Q: What does Boltzmann equation in PET-MAD, on a structure that the potential relaxed and DFT didn't give for Ba₆HfNb₄O₁₈ (space group R3̄m) (temperature: 600)?
A: The direction-averaged lattice thermal conductivity at 600 K from the phonon BTE with a machine-learning interatomic potential is 1.77 W/m-K, the highest principal lattice thermal conductivity at 600 K from the Peierls–Boltzmann equation with a machine-learned force field is 1.88 W/m-K, the MLIP-BTE phonon thermal conductivity at 600 K, minimised over all directions is 1.56 W/m-K, the κL,max/κL,min at 600 K (MLIP, BTE) is 1.21, the directionally averaged lattice thermal conductivity κL of the isotopically pure crystal at 600 K from the phonon BTE with an ML potential is 1.80 W/m-K and the mode-averaged relative phonon linewidth ⟨Γ/ω⟩ (MLFF + BTE, 600 K) is 5.40 %.

Q: What does Boltzmann equation in PET-MAD, on a structure that the potential relaxed and DFT didn't give for SiO2 (space group I-42d) (temperature: 600)?
A: The direction-averaged lattice thermal conductivity at 600 K from the phonon BTE with a machine-learning interatomic potential is 6.43 W/m-K, the highest principal lattice thermal conductivity at 600 K from the Peierls–Boltzmann equation with a machine-learned force field is 6.87 W/m-K, the MLIP-BTE phonon thermal conductivity at 600 K, minimised over all directions is 5.54 W/m-K, the κL,max/κL,min at 600 K (MLIP, BTE) is 1.24, the directionally averaged lattice thermal conductivity κL of the isotopically pure crystal at 600 K from the phonon BTE with an ML potential is 6.44 W/m-K and the mode-averaged relative phonon linewidth ⟨Γ/ω⟩ (MLFF + BTE, 600 K) is 4.50 %.